* Al2 Cu1 Li1 Te4 (I$\bar{4}$): PET-MAD-S 1.6 (machine-learned potential) isotropic shear modulus μ (Hill approximation) 18.04 GPa, Hill-averaged Young's modulus 47.07 GPa, single-crystal elastic constant C11 53.64 GPa, single-crystal elastic constant C12 31.81 GPa, single-crystal elastic constant C13 33.41 GPa, single-crystal elastic constant C33 57.30 GPa
* Be3 Cd2 Se7 Zn2 (R3m): PET-OMAD-S (machine-learned potential) isotropic shear modulus μ (Hill approximation) 27.14 GPa, Hill-averaged Young's modulus 71.07 GPa, single-crystal elastic constant C11 96.71 GPa, single-crystal elastic constant C12 40.34 GPa, single-crystal elastic constant C13 39.39 GPa, single-crystal elastic constant C33 131.7 GPa
* Au2 Br6 Ra1 (Immm): PET-MAD-S 1.6 (machine-learned potential) isotropic shear modulus μ (Hill approximation) 7.35 GPa, Hill-averaged Young's modulus 20.21 GPa, polycrystalline Poisson's ratio ν (Hill average) 0.376, isotropic aggregate V$_P$ 2.429 km s⁻¹, polycrystalline transverse sound velocity 1.084 km s⁻¹, Debye temperature from elastic constants 114.2 K
* Br6 Ir1 Li1 Rb2 (P$\bar{3}$m1): DFT (PBEsol) isotropic shear modulus μ (Hill approximation) 4.67 GPa, Hill-averaged Young's modulus 12.34 GPa, single-crystal elastic constant C11 27.09 GPa, single-crystal elastic constant C12 8.64 GPa, single-crystal elastic constant C13 3.32 GPa